1. formation of the MoF4⁺/OH⁻ ion pair in electron collisions with free MoF4(OH) molecules: r2SCAN-D4//ωB97X-D3(BJ) (remark: not checked against measurements) thermochemical threshold energy at 0 K 11.17 eV
2. the gas-phase dissociative ionization e⁻ + Co(OAc) → Co⁺ + OAc + 2 e⁻: ωB97M-V//ωB97X-D3(BJ) (remark: not checked against measurements) thermochemical threshold energy at 0 K 11.35 eV
3. the gas-phase dissociative electron attachment e⁻ + SnH(OH)3 → Sn(OH)3 + H⁻: PBE0-D3(BJ)//ωB97X-D3(BJ) (remark: not checked against measurements) thermochemical threshold energy at 0 K 2.31 eV
4. reaction TiCl4(CO)(g) + e⁻ → TiCl4⁻(g) + CO⁺(g) + e⁻: B2GP-PLYP-D3(BJ)//ωB97X-D3(BJ) (remark: not checked against measurements) thermochemical threshold energy at 0 K 11.41 eV
5. reaction HfCl(OH)2(g) + e⁻ → Hf(OH)2⁺(g) + Cl⁻(g) + e⁻: PBE0-D3(BJ)//ωB97X-D3(BJ) (remark: not checked against measurements) thermochemical threshold energy at 0 K 8.11 eV
6. the gas-phase dissociative electron attachment e⁻ + ZnMe2(py) → ZnMe(py)⁻ (as loosely held pieces) + CH3, py: pyridine: r2SCAN-D4//ωB97X-D3(BJ) (remark: not checked against measurements) thermochemical threshold energy at 0 K 2.31 eV
7. gas-phase dissociative ionization e⁻ + ZrCl2(OiPr) → ZrCl2 + OiPr⁺ (rearranged) + 2 e⁻: PBE0-D3(BJ)//ωB97X-D3(BJ) (remark: not checked against measurements) thermochemical threshold energy at 0 K 10.84 eV
8. the gas-phase dissociative electron attachment e⁻ + SnMe3(SiMe3) → SnMe2(SiMe3) + CH3⁻: B2GP-PLYP-D3(BJ)//ωB97X-D3(BJ) (remark: not checked against measurements) thermochemical threshold energy at 0 K 2.86 eV
9. Cl-loss channel forming CoHCl⁻ in DEA to gaseous CoHCl2: CCSD(T)//ωB97X-D3(BJ) (remark: not checked against measurements; spin-contaminated) thermochemical threshold energy at 0 K 0.80 eV
10. gas-phase dissociative ionization e⁻ + CoMe(CO) → Co(CO)⁺ + CH3 + 2 e⁻: ωB97M-V//ωB97X-D3(BJ) (remark: not checked against measurements) thermochemical threshold energy at 0 K 9.42 eV
11. gas-phase electron-impact dissociative ionization e + RuF2Cl2 → RuF2Cl⁺ + Cl + 2e: CCSD(T)//ωB97X-D3(BJ) (remark: not checked against measurements; some of this molecule's thresholds have a large triples correction; a ground state's spin is unsure) thermochemical threshold energy at 0 K 12.38 eV
12. gas-phase reaction e + SiH(NH2)3 → Si(NH2)3 + H⁺ + 2e: CCSD(T)//ωB97X-D3(BJ) (remark: not checked against measurements) thermochemical threshold energy at 0 K 17.68 eV
13. gas-phase EI fragmentation pathway SiH3(OCH2CF3) + e⁻ → [SiH3]⁺ + OCH2CF3 + 2e⁻: PBE0-D3(BJ)//ωB97X-D3(BJ) (remark: not checked against measurements) thermochemical threshold energy at 0 K 12.69 eV
14. gas-phase dissociative electron attachment e⁻ + RuMeCl2 → RuCl2⁻ + CH3: PBE0-D3(BJ)//ωB97X-D3(BJ) (remark: not checked against measurements) thermochemical threshold energy at 0 K -0.57 eV
15. gas-phase DEA reaction GaO(OH) + e⁻ → Ga(OH) + O⁻: PBE0-D3(BJ)//ωB97X-D3(BJ) (remark: not checked against measurements) thermochemical threshold energy at 0 K 1.72 eV
16. gas-phase dissociative electron attachment e⁻ + AcOtBu → tBu⁻ + OAc, parent molecule: tert-butyl acetate: ωB97M-V//ωB97X-D3(BJ) (remark: not checked against measurements) thermochemical threshold energy at 0 K 3.93 eV
17. gas-phase dissociative ionization e⁻ + InMe(tBu) → In(tBu)⁺ + CH3 + 2 e⁻: PBE0-D3(BJ)//ωB97X-D3(BJ) (remark: not checked against measurements) thermochemical threshold energy at 0 K 7.46 eV
18. the gas-phase dissociative ionization e⁻ + ZnCpCl → ZnCl + Cp⁺ + 2 e⁻: B2GP-PLYP-D3(BJ)//ωB97X-D3(BJ) (remark: not checked against measurements) thermochemical threshold energy at 0 K 11.11 eV
19. gas-phase ion-pair formation e⁻ + GaMe(NMe2) → Ga(NMe2)⁺ + CH3⁻ + e⁻: r2SCAN-D4//ωB97X-D3(BJ) (remark: not checked against measurements) thermochemical threshold energy at 0 K 8.56 eV
20. gas-phase reaction e + CF2CFCF2 → CF2CFCF + F⁺ + 2e, parent molecule: pentafluoroallyl radical: r2SCAN-D4//ωB97X-D3(BJ) (remark: not checked against measurements) thermochemical threshold energy at 0 K 22.16 eV
21. gas-phase dissociative ionization e⁻ + AlF3(PMe3) → AlF3 + PMe3⁺ + 2 e⁻: PBE0-D3(BJ)//ωB97X-D3(BJ) (remark: not checked against measurements) thermochemical threshold energy at 0 K 9.20 eV
22. F-loss channel forming OsO3⁻ in DEA to gaseous OsO3F: ωB97M-V//ωB97X-D3(BJ) (remark: not checked against measurements) thermochemical threshold energy at 0 K 0.07 eV
23. the gas-phase dissociative electron attachment e⁻ + BCl(NEt2) → B(NEt2) + Cl⁻: ωB97M-V//ωB97X-D3(BJ) (remark: not checked against measurements) thermochemical threshold energy at 0 K 0.06 eV
24. gas-phase reaction e + HfF4(NH3) → HfF3(NH3) + F⁺ + 2e: B2GP-PLYP-D3(BJ)//ωB97X-D3(BJ) (remark: not checked against measurements) thermochemical threshold energy at 0 K 24.42 eV
25. gas-phase dissociative electron attachment e⁻ + Al(OiPr) → Al⁻ + OiPr: PBE0-D3(BJ)//ωB97X-D3(BJ) (remark: not checked against measurements) thermochemical threshold energy at 0 K 4.37 eV
26. gas-phase dissociative electron attachment e⁻ + SiI(NMe2) → SiI⁻ + NMe2: r2SCAN-D4//ωB97X-D3(BJ) (remark: not checked against measurements) thermochemical threshold energy at 0 K 2.04 eV
27. the gas-phase dissociative ionization e⁻ + MoCl(OH) → MoCl⁺ + OH + 2 e⁻: PBE0-D3(BJ)//ωB97X-D3(BJ) (remark: not checked against measurements) thermochemical threshold energy at 0 K 12.07 eV
28. gas-phase electron-impact dissociative ionization e + InHCl2 → InCl2⁺ + H + 2e: ωB97M-V//ωB97X-D3(BJ) (remark: not checked against measurements) thermochemical threshold energy at 0 K 10.98 eV
29. dissociative ionization of gaseous C2F5CH2OH by electron impact to give rearranged CF3CF2CH2O⁺, neutral H and 2 outgoing electrons, parent molecule: 2,2,3,3,3-pentafluoro-1-propanol: B2GP-PLYP-D3(BJ)//ωB97X-D3(BJ) (remark: this method's mean absolute error is over its lab check's limit) thermochemical threshold energy at 0 K 12.21 eV
30. the gas-phase dissociative electron attachment e⁻ + ZnMe(hmds) → Zn(hmds) + CH3⁻, hmds: bis(trimethylsilyl)amido: ωB97M-V//ωB97X-D3(BJ) (remark: not checked against measurements) thermochemical threshold energy at 0 K 3.25 eV
31. the gas-phase dissociative electron attachment e⁻ + Ru(CO)(PF3) → Ru(CO)⁻ + PF3: PBE0-D3(BJ)//ωB97X-D3(BJ) (remark: not checked against measurements; a ground state's spin is unsure) thermochemical threshold energy at 0 K 0.64 eV
32. the gas-phase dissociative ionization e⁻ + AlH(SiMe3) → AlH + SiMe3⁺ + 2 e⁻: ωB97M-V//ωB97X-D3(BJ) (remark: not checked against measurements) thermochemical threshold energy at 0 K 7.43 eV